Compound & Symmetry & Case & Functional & Remark & Result \\
\hline
alpha-Al2O3 & R-3c & Ca(Al)–V(Al) complex & PBE0 & Ca_Al–v_Al(-4) may not be converged; Ca_Al–v_Al can rearrange into a lower defect; v_Al can rearrange into a lower defect & binding energy (positive if they attract) (Ca_Al(-1) + v_Al(-3) → Ca_Al–v_Al(-4)) -0.79 eV \\
C & Fd-3m & Be on C's site next to Mg on C's site & r²SCAN & - & binding energy (positive if they attract) (Be_C(0) + Mg_C(+1) → Be_C–Mg_C(+1)) 5.42 eV; binding energy (positive if they attract) (Be_C(-1) + Mg_C(+1) → Be_C–Mg_C(0)) 6.05 eV; binding energy (positive if they attract) (Be_C(-1) + Mg_C(0) → Be_C–Mg_C(-1)) 5.11 eV; binding energy (positive if they attract) (Be_C(-1) + Mg_C(-1) → Be_C–Mg_C(-2)) 4.06 eV \\
GaAs & - & As(Ga)–O(As) complex & HSE & the host may rearrange around O_As(-1) & binding energy (positive if they attract) (As_Ga(0) + O_As(-1) → As_Ga–O_As(-1)) 1.52 eV \\
monoclinic HfO2 & P21/c & In(Hf)–In(Hf) complex & HSE & - & binding energy (positive if they attract) (Fermi level at mid-gap) -0.17 eV; binding energy (positive if they attract) (Fermi level at the conduction band's bottom) -0.17 eV; binding energy (positive if they attract) (between neutral defects) 1.28 eV \\
HfZrO4 & Pc & Ga on Hf's site next to Ga on Hf's site, an ordered alloy & HSE & the host may rearrange around Ga_Hf–Ga_Hf(0) & binding energy (positive if they attract) (between neutral defects) 1.63 eV \\
Si & - & V(Si)–Li(i) complex & r²SCAN & the atom fills the vacancy & binding energy (positive if they attract) (v_Si(-1) + Li_i(+1) → v_Si–Li_i(0)) 1.07 eV \\
wurtzite AlN & P63mc & Ge on Al's site next to S on N's site & HSE & - & binding energy (positive if they attract) (Ge_Al(+1) + S_N(+1) → Ge_Al–S_N(+2)) -0.66 eV; binding energy (positive if they attract) (Ge_Al(-1) + S_N(+1) → Ge_Al–S_N(0)) 1.11 eV; binding energy (positive if they attract) (Ge_Al(-1) + S_N(0) → Ge_Al–S_N(-1)) 1.11 eV; binding energy (positive if they attract) (Ge_Al(-1) + S_N(0) + e⁻ → Ge_Al–S_N(-2)) 1.19 eV \\
alpha-quartz SiO2 & P3221 & B on Si's site next to interstitial Cu & PBE0 & - & binding energy (positive if they attract) (B_Si(0) + Cu_i(+1) → B_Si–Cu_i(+1)) 2.35 eV; binding energy (positive if they attract) (B_Si(-1) + Cu_i(+1) → B_Si–Cu_i(0)) 1.56 eV \\